CrO$_6$V$_3$ (Ia$\bar{3}$, No. 206) | r²SCAN | V/N 10.2 Å^3/atom